- tetragonal NiAgIn4 [I422]: SevenNet-0 (machine-learned potential) ΔE_mix vs. I4/mcm AgIn2 and I4/mcm NiIn2 53.89 meV/atom
- ZrSiO4 [I41/amd], (110) surface, 9.4 Å film: RPBE electron affinity (EA) 3.5 eV
- PdSe2 [Pa-3], neutral Pd vacancy, 24-atom cell, Pd-rich: PBEsol defect formation energy 0.8 eV
- zinc-blende BP [F-43m], (110) surface, 6.4 Å film: HSE06@PBE E_vac − E_VBM 6.2 eV
- Ga6SeS5, 2D slab: PBE maximum zone-centre vibrational frequency of the computational cell 349.6 cm^-1
- cubic AuPdZn2 [Fm-3m], (110)-oriented surface, thickness t = 6.6 Å: LDA (remark: doubtful: it includes the strain energy of another functional's geometry) surface formation energy 1.7 J/m^2
- hexagonal IrCu [P-6m2], (11-20)-oriented surface, thickness t = 6.6 Å: PET-OMAD-S (machine-learned potential) surface formation energy 2.5 J/m^2
- monoclinic Cd2Mn3Te5 [Cm], substitutional bismuth on the manganese site (BiMn) (site 3 of 3), 1/9 substitution: WC (remark: not the ground state) total spin moment ms of the cell 39 μ_B, largest local spin magnetic moment μ_spin 4.732 μ_B